Simulation summary

## ordered Hf0.5Zr0.5O2 [No. 7], fluorine replacing oxygen (F_{O}), ordered alloy, lowest-energy configuration for each charge state
r²SCAN results
remark: not checked against measurements
relaxation volume (charge -1, Fermi level at the valence band top): 4.7 Å³
relaxation volume (charge -1, Fermi level at the conduction band bottom): 2.6 Å³
slope of the formation energy with tensile biaxial strain in the (001) plane (charge -1, Fermi level at the valence band top): 7 meV/%
slope of the formation energy with tensile strain under uniaxial stress along [100] (charge -1, Fermi level at the valence band top): 27 meV/%

## process ClO2F(g) + e⁻ → ClO2(g) + F⁺(g) + 2e⁻
PBE0-D3(BJ)//ωB97X-D3(BJ) results
remark: not checked against measurements
thermochemical threshold energy at 0 K: 19.49 eV

## underdense amorphous InGaZnO4 of density 5.24 g/cm³, O atom (bonded to 2 In and 1 Ga; 3.46 Å from the defect) at an O vacancy (charge 0; the missing O was bonded to 2 In and 1 Zn; nearest metals In at 1.8 Å, Zn at 2.1 Å, In at 2.5 Å, Ga at 3.1 Å and Ga at 3.6 Å)
r²SCAN results
remark: not checked against measurements; a learned potential made the glass; with the core hole its sign may differ
initial-state O 1s binding-energy shift (relative to its element's mean in the defect-free film): -0.18 eV
initial-state O 1s binding-energy shift (relative to the same atom without the defect): 0.14 eV

## AsO2⁺ + I dissociation pathway of isolated AsO2I⁺
ωB97M-V//ωB97X-D3(BJ) results
remark: not checked against measurements
dissociation energy at 0 K: 1.05 eV